Simulation summary

formula, symmetry, method, result
SnS doped to 10^17 cm⁻³ with sodium and grown at 400 °C with the anion chemical potential a fraction 1 of the way from the anion-poor to the anion-rich limit, -, VASP (PBEsol), log10 of the p-type carrier density in 1/cm³ 19.38; log10 of the solid solubility limit in atoms/cm³ 20.31; supersaturation Δμ -0.621 eV
Si dimer terminated by Cl on the left atom and H on the right at a strain of +1.5%, -, DFT-PBE, strain and crowding energy E_strain+crowding 0.04 eV per dimer; ionization energy (IE) 5.25 eV
monoclinic Cs2Cu(SH)S, "C2/m, monoclinic", DFT-HSE06, calculated minimum direct energy gap 2.65 eV
C-doped GaAs–40% AlAs (doping level 10^19.9 cm⁻³) after growth at 900 °C and anion share 0.7, -, VASP (PBEsol with hybrid band edges), log10 of the p-type carrier density in 1/cm³ 18.48; supersaturation Δμ 1.48 eV